{"compound": "isolated Al adatom on strained Au(111) (in-plane ε_xx = ε_yy = −1.5%)", "method": "transition-state theory on r2SCAN+rVV10", "remark": "not checked against measurements; the prefactor is assumed, and may be tenfold off", "k_ex per path, adatom ↔ surface atom (T = 25 °C) [s⁻¹]": 2e+08, "k_ex per path, adatom ↔ surface atom (T = 100 °C) [s⁻¹]": 1.4e+09, "k_ex per path, adatom ↔ surface atom (T = 250 °C) [s⁻¹]": 1.3e+10, "k_ex per path, adatom ↔ surface atom (T = 400 °C) [s⁻¹]": 4.6e+10}
{"compound": "CH3N(CH2)CH2 adsorbed on Al/Cu-terminated η2-CuAl(001) (axes b < c < a)", "method": "optB88-vdW//rev-vdW-DF2", "remark": "the same calculation in rev-vdW-DF2 missed its lab check", "formation energy relative to CH4(g), NH3(g) and H2(g) [eV]": 1.57}
{"compound": "α-cristobalite SiO2(101) at a hydroxyl coverage of 4.9 nm⁻² (one OH per silanol Si)", "system": "reaction O-H* + Si(OEt)4 + MeNH2 → O-Si(OEt)3* + EtOH + MeNH2 (first ligand exchange), calculated in a cell of 1.63 square nanometers", "method": "r2SCAN+rVV10", "remark": "not checked against measurements", "coadsorption energy of the two molecules before reaction (negative when bound) [eV]": -2.14, "energy of the separated products relative to the separated reactants [eV]": -0.77, "ΔE_rxn (separated reactants → separated products, best site found) [eV]": -1.08, "reaction energy ΔE_r before product desorption, referenced to the separated reactants [eV]": -2.49, "E_des (both gaseous products) [eV]": 1.72}
{"compound": "H-covered Si0.5Ge0.5(100)(2×1) (two H per dimer, one on each atom)", "system": "recoil ejection of Si from the surface, kick along the outward normal to the Si atom, which has 3 Si-Ge and 1 Si-Si bonds to the surface and lies 2.69 Å below the highest atom, 1.22 nm² cell at 0 K", "method": "HSE06 on r2SCAN geometries", "remark": "not checked against measurements", "neutral Si removal energy at frozen geometry [eV]": 8.69}
{"compound": "diamond(100)-(2×1), with one H on each dimer atom, after replacing 11.9 H per nm² by Br", "system": "1.01 nm² cell", "method": "RPBE//r2SCAN+rVV10", "remark": "a rebuilt layer, which a real surface needn't reach; r2SCAN+rVV10 missed its lab check on level shifts", "vacuum level offset between the modified and unmodified surfaces (modified minus unmodified), referenced to the bulk-like region of the slab [eV]": 2.02}
{"compound": "MgO (magnesium monoxide)", "system": "diffusion of interstitial gold, path: the lowest for long-range travel, charge -1", "method": "DFT-PBEsol", "remark": "a rival form or path lies close; not checked against measurements", "migration volume ΔV_m = ∂E_m/∂P [Å^3]": 1.3, "lowest slope of migration energy vs. tensile biaxial strain in the (001) plane among hop orientations [meV/%]": -294, "maximum ∂E_m/∂ε_biax over orientations, (001) plane, tensile strain positive [meV/%]": 143, "lowest (signed) strain coefficient of the migration energy among orientations, under uniaxial tension along [110] [meV/%]": -174, "(∂E_m/∂ε)_max over orientations, uniaxial stress along [110], tension positive [meV/%]": 73}
{"compound": "unsaturated bond on a Si atom bonded to three O atoms, close to the interface of SiO2 on Si(110)", "system": "4.3 Å into the amorphous SiO2 from interface 2, total charge 0, reaction: Si• + H2O → Si-OH + H", "method": "r2SCAN+rVV10", "remark": "one path at one site in one model; an end point may not be fully relaxed; the climb out of an intermediate well exceeds this barrier; more than one step, with one saddle converged; not checked against measurements", "ΔE‡ (forward) [eV]": 0.13}
{"compound": "zinc-blende InP", "space_group": "F-43m", "system": "N on P's site next to a vacancy of In, charge -2, spin 1/2, about Cs symmetry, nucleus: In with 4 P at 2.55 to 2.58 Å, 2.55 Å from the atom with the most spin", "method": "DD-PBE0 on HSE06 geometries", "atomic spin population (Voronoi partitioning) [electrons]": 0.003}
{"compound": "ferroelectric orthorhombic (Pca2_1) Hf0.5Zr0.5O2(001) sandwiched between short-circuited Si-terminated CoSi2(001) electrodes", "system": "8 cation planes thick, ordered alloy, fluorite-type CoSi2 strained to fit the film, abrupt single-domain model, polarization counted from cubic fluorite, with 1 O added for each outermost cation at its top interface, polarized away from the top interface", "method": "RPBE on r2SCAN+rVV10 geometries", "remark": "not checked against measurements; the electrode is strained by up to 5.1%; includes any change in the interface's reconstruction", "O insertion energy at the stoichiometric interface (μ_O from O2 at 0 K, no correction applied) [eV per O added]": -3.58}
{"compound": "P42/nmc tetragonal Hf0.25Zr0.75O2, Gd on 6.25% of cation sites, compensating O vacancies on 1.56% of O sites", "system": "zero stress, one Zr23Hf7Gd2O63 special quasirandom structure (SQS)", "method": "DFT-r2SCAN", "remark": "the same calculation in r2SCAN+rVV10 missed its lab check", "average clamped static dielectric constant": 42.6, "minimum principal value of the static relative permittivity tensor at fixed strain": 21.1, "intermediate principal static dielectric constant at constant strain": 48.0, "maximum principal value of the clamped static dielectric tensor (constant strain)": 58.6}
{"compound": "amorphous In-Zn-O with In:Zn = 5:1", "system": "hydroxyl's O at an O vacancy holding two H (charge +2)", "method": "HSE06 on r2SCAN geometries", "remark": "such values missed their lab check; a learned potential made the glass; some sites include a lasting rearrangement of the glass", "mean magnitude of the ¹⁷O quadrupolar coupling constant C_Q over 7 sites [MHz]": 5.23, "minimum magnitude of the ¹⁷O quadrupolar coupling constant C_Q over 7 sites [MHz]": 3.56, "maximum absolute nuclear quadrupole coupling constant C_Q of oxygen-17 among 7 sites [MHz]": 6.14, "site-to-site variation in the absolute ¹⁷O quadrupole coupling constant C_Q (1σ, 7 sites) [MHz]": 1.10}
{"compound": "the reaction Mo((CH3)3CN)2(N(CH3)2)2* → Mo((CH3)3CN)(N(CH3)2)2* + (CH3)3CN* on Si-terminated Mo3Si(110)", "method": "harmonic transition-state theory on r2SCAN+rVV10//rev-vdW-DF2", "remark": "the same calculation in rev-vdW-DF2 missed its lab check on barriers; the barrier may be far too high, as the path may not begin at the reactant's lowest pose", "log10 of the forward rate constant in s⁻¹ at 200 °C": -3.8, "log10 of the forward rate constant in s⁻¹ at 300 °C": -1.0, "log10 of the forward rate constant in s⁻¹ at 400 °C": 1.0}
{"compound": "Mo", "space_group": "Im-3m", "system": "W-H pair (W on Mo's site and interstitial H), 108-site supercell", "method": "RPBE on rescaled r2SCAN geometries", "remark": "not checked against measurements", "E_b of the most stable configuration found (E_b > 0 for attraction) [eV]": 0.003}
{"compound": "(K, Ta) co-doped Ruddlesden-Popper Sr5Ti4O13 (2 K on Sr sites and 2 Ta on Ti sites per 2 formula units)", "system": "lowest-energy arrangement found, stress-free, space group C2, axes of the ideal Ruddlesden-Popper cell with a ≤ b", "method": "DFT-PBEsol", "remark": "the same calculation in PBEsol on the r2SCAN+rVV10 structure missed its lab check", "aa component of the electronic dielectric tensor": 5.44, "ε_∞ along b": 5.44, "ε_∞ along c": 5.00}
{"compound": "the second intermediate in the aqueous cleavage of the Si-N bond of SiF3-N(SiH3)2 (a cluster model of silicon nitride) by HF", "system": "2 further explicit waters, etchant at 1 mol/L, associative path; at this point: adduct", "method": "ωB97M-V/SMD//B3LYP-D4", "Wiberg bond order between the central Si and the leaving N": 0.47, "central Si atomic charge (IAO) [e]": 2.05, "partial charge on the leaving nitrogen from intrinsic atomic orbital analysis [e]": -1.12}
{"compound": "hydroxylated (-111) face of monoclinic-phase HfO2 bearing 2.3 terminal and 2.3 bridging OH groups per square nanometer", "system": "C atom (bonded to H, 2 C and Hf; one of 10 alike) of intact adsorbed HfCp2Cl2, areal coverage of 0.76 per square nanometer", "method": "r2SCAN on r2SCAN+rVV10 geometries", "ground-state QTAIM charge of C [e]": -0.22, "Bader charge on core-ionised C, counting the hole's positive charge [e]": -1.30, "change in adsorbate Bader electron population from the ground state to the core-hole state (overestimates electron transfer)": 0.12, "range (max − min) of C 1s shifts over like atoms in the initial-state approximation [eV]": 0.19}
{"compound": "reaction IrCp(CO)2* → IrCp(CO)* + CO* on Ir(111) precovered with 3.7 NH per nm²", "system": "1.61 nm² of surface per periodic cell", "method": "rev-vdW-DF2", "remark": "this method missed its lab check on clean surfaces' barriers; the layer has a lower arrangement that the search missed; the search may have missed a lower arrangement of the layer", "TS energy vs. gas-phase reactant [eV]": -2.46}
{"compound": "a shorted capacitor of polar (Pca21) Hf0.5Zr0.5O2 (111) between Ru(0001) electrodes", "system": "6 cation planes thick, ordered alloy, hcp Ru strained to fit the film, abrupt single-domain model, polarization counted from cubic fluorite, with Sn in place of all the outermost cations at its top interface, at the top electrode", "method": "PBEsol on r2SCAN+rVV10 geometries", "remark": "the same calculation in r2SCAN+rVV10 missed its lab check; includes any change in the interface's bonding", "change in electron barrier height on polarisation reversal (pointing away from the electrode minus towards it) [eV]": 0.28}
{"compound": "zinc-blende GaAs", "space_group": "F-43m", "system": "vacancy of As next to interstitial H, net spin 1 μB at charge +1 and 0 μB at charge 0", "method": "r2SCAN + one-dimensional multiphonon theory with HSE06 coupling", "remark": "one charge is never the lowest (negative U); one vibration describes it poorly; from an extrapolated curve; such values missed their lab check badly, and real capture can be far faster", "direct NMP hole capture cross section, 300 K, charge state 0 [cm²]": 4.2e-17}
{"compound": "amorphous Ga-Zn-O with Ga:Zn = 2:1", "system": "Ga atom (bonded to 4 O; 3.12 Å from the defect) at an O vacancy holding one H (charge +1; as H on metal; the missing O was bonded to 2 Ga and 1 Zn; nearest metals Ga at 1.6 Å, Zn at 2.4 Å, Ga at 2.4 Å, Ga at 3.1 Å and Ga at 3.1 Å)", "method": "HSE06 on r2SCAN geometries", "remark": "such values missed their lab check; a learned potential made the glass; the sign means little, as η is near 1", "⁷¹Ga quadrupole coupling constant (C_Q) [MHz]": -12.1}
{"compound": "reaction SiH3CH3* → CH3* + SiH3* on Ru/Si-terminated CsCl-type RuSi(110) precovered with 3.1 PF3 per nm²", "system": "0.97 nm² of surface per periodic cell", "method": "harmonic transition-state theory on r2SCAN+rVV10//rev-vdW-DF2", "remark": "the same calculation in rev-vdW-DF2 missed its lab check on clean surfaces' barriers; it may split as it lands; the surface itself rearranges", "log10 of the forward rate constant in s⁻¹ at 200 °C": 0.5, "log10 of the forward rate constant in s⁻¹ at 300 °C": 2.6, "log10 of the forward rate constant in s⁻¹ at 400 °C": 4.1}
{"compound": "near-interfacial V_O defect with one S atom added, a-HfO2 on a-SiO2", "system": "0.3 Å into the a-HfO2 from interface 1", "method": "HISS", "remark": "one site in one model; a lower structure may be missing; includes a wider rearrangement of the stack; not checked against measurements", "ΔE_r of passivation with orthorhombic S8 as source (ΔE_r < 0 exothermic), E_F = midgap of a-HfO2 [eV]": -1.06, "energy change on passivating with H2S and liberating H2 (negative if exothermic), E_F at mid-gap of amorphous HfO2 [eV]": -0.56}
{"compound": "clean Cu2O(111) surface", "system": "surface O atom (bonded to 2 Cu, and to Si of the adsorbate; 0.8 Å above the adsorbate-free surface's top heavy atom) beside reacted trisilylamine (split into H8NSi3 (on Cu and O) and H (on Cu)), areal coverage of 0.81 per square nanometer", "method": "r2SCAN on r2SCAN+rVV10 geometries", "remark": "another termination may be more stable; the surface is metastable, as it has a lower form; other products may be lower", "ground-state QTAIM charge of O [e]": -1.42, "Bader charge on core-ionised O, counting the hole's positive charge [e]": -0.86}
{"compound": "a shorted capacitor of wurtzite Al0.86B0.14N (0001) between Ir(111) electrodes", "system": "8 cation planes thick, ordered alloy with zigzag chains of the rarer cation, fcc Ir strained to fit the film, abrupt single-domain model, planes counted from the interface that the polarization points away from", "method": "r2SCAN+rVV10", "remark": "not checked against measurements", "N(E_F) in cation plane 1 [per eV per cation]": 0.011, "N(E_F) in cation plane 2 [per eV per cation]": 0.0014, "N(E_F) in cation plane 3 [per eV per cation]": 0.00015, "N(E_F) in cation plane 4 [per eV per cation]": 2.2e-05, "N(E_F) in cation plane 5 [per eV per cation]": 5e-05, "N(E_F) in cation plane 6 [per eV per cation]": 0.00043}
{"compound": "bare AlN(10-10)", "system": "surface Al atom (bonded to 3 N, and to N of the adsorbate; level with the adsorbate-free surface's top heavy atom; one of 2 alike) beside reacted HfCp(NMe2)3 (split into C9H17HfN2 (on Al and N) and C2H6N (on Al)), coverage 0.59 per nm²", "method": "HSE06 ΔSCF on r2SCAN+rVV10 geometries", "remark": "its lab check passed, but had no case like this; its calibration, in a metal, may not carry over; other products may be lower", "binding energy E_b of the aluminum 2p3/2 level with respect to the vacuum level of the surface without adsorbates (calibrated to one measured line) [eV]": 78.04}
{"compound": "amorphous In-Zn oxide (In:Zn = 1:1)", "system": "O atom (bonded to 1 In and 2 Zn; 3.27 Å from the defect) at an O vacancy holding one H (charge -1; as H on metal; the missing O was bonded to 1 In and 2 Zn; nearest metals Zn at 1.7 Å, Zn at 1.9 Å, In at 2.1 Å, Zn at 3.3 Å and Zn at 3.5 Å)", "method": "HSE06 on r2SCAN geometries", "remark": "such values missed their lab check; a learned potential made the glass; it may ionize in a larger cell; metals trap two of the electrons, and in HSE06 such forms are almost never as stable as charge +1", "oxygen-17 quadrupolar coupling C_Q [MHz]": 5.06}
{"compound": "ZnO (zinc monoxide)", "system": "bismuth substituting for zinc, charge +2, spin 1/2, about C3v symmetry, nucleus: O with 3 Zn at 2.06 to 2.07 Å and 1 Bi at 2.11 Å, 3.38 Å from the atom with the most spin", "method": "DFT-HSE06", "¹⁷O hyperfine coupling (A_xx + A_yy + A_zz)/3 [MHz]": -60.9, "anisotropic part b of the ¹⁷O hyperfine interaction (A∥ = a_iso + 2b) [MHz]": -28.6, "eQV_zz/h at the ¹⁷O nucleus [MHz]": -4.02, "EFG asymmetry parameter η": 0.00, "atomic spin population (Voronoi partitioning) [electrons]": 0.161, "s-orbital spin population in the atom's PAW sphere [electrons]": 0.008}
{"compound": "Si vacancy near the SiO2/Si0.75Ge0.25(001) interface (Si0.75Ge0.25 strained to Si)", "system": "7.8 Å into Si0.75Ge0.25 from interface no. 1, site having 1 Ge and 3 Si atoms as bonding partners", "method": "DFT-HSE06", "remark": "one site in one model", "total spin magnetization in charge state 0 [μB]": 0.00, "minimum Si-Ge distance across the vacancy (q = 0) [Å]": 2.73}
{"compound": "reconstructed amorphous Al2O3 with F", "system": "recoil ejection of O from the surface, O sitting 1.41 Å below the top atom, 3-fold coordinated to substrate Al, kicked straight out along the normal, lateral cell area 1.11 nm², 0 K", "method": "DFT-r2SCAN", "remark": "a learned potential made the glass", "mean length of its O-Al bonds to the surface before the kick [Å]": 1.80, "Bader charge on the kicked O atom before the kick [e]": -1.65, "average Bader charge on the bonded Al neighbours prior to recoil [e]": 2.49}
{"compound": "the gas-phase protolysis SiCl(CH3)2(N(CH3)2) + HCl → SiCl2(CH3)(N(CH3)2) + CH4", "method": "PBE0-D3(BJ)//ωB97X-D3(BJ)", "H(products) − H(reactants) at 298 K [kJ mol⁻¹]": -97.0}
{"compound": "a 5-atom Mn cluster on Ti(0001)", "system": "lowest form found, unreacted with the surface", "method": "r2SCAN+rVV10", "remark": "this method missed its lab check; a larger cell may hold a lower, longer shape; rests on an intact structure that is metastable against reacting with the surface; the slab's magnetism may be an artefact", "E_(N−1) + E_1 − E_N (adsorbed clusters and isolated adatom) [eV]": 0.04, "E_3 + E_2 − E_N (adsorbed clusters, N the total number of atoms) [eV]": 0.02}
{"compound": "Si (elemental silicon)", "system": "defect pair of a substitutional zinc dopant and a substitutional germanium dopant, total spin moment of 2 μB in the 0 charge state and 1 μB in the -1 charge state", "method": "DD-r2SCAN + one-dimensional multiphonon theory with HSE06 coupling", "remark": "the spin is unsure; from an extrapolated curve; such values missed their lab check badly, and real capture can be far faster", "direct NMP hole capture cross section, 300 K, charge state -1 [cm²]": 2.3e-14}